1. diamond cubic Si (space group Fd-3m), complex formed by Ge on a lattice site and N on a lattice site, charge 0, spin 1/2, about C3v symmetry, nucleus: Si with 4 Si at 2.35 to 2.36 Å, 7.6 Å from the atom with the most spin, mean of 3 alike: HSE (remark: sensitive to the k-mesh; the isotropic part lacks core polarization) ²⁹Si Fermi contact term -6.71 MHz, axial spin-dipolar term b of the ²⁹Si A-tensor (A∥ = a_iso + 2b) -0.73 MHz
2. 4H-SiC, complex formed by a Si vacancy defect and a F interstitial, 4H polytype, charge -1, spin 1, on the hexagonal site of Si, about Cs symmetry, nucleus: Si with 4 C at 1.81 to 1.90 Å, 1.81 Å from the atom with the most spin, mean of 2 alike: DD-PBE0 on HSE06 geometries (remark: the isotropic part lacks core polarization) ²⁹Si Fermi contact term 12.1 MHz, axial spin-dipolar term b of the ²⁹Si A-tensor (A∥ = a_iso + 2b) 0.19 MHz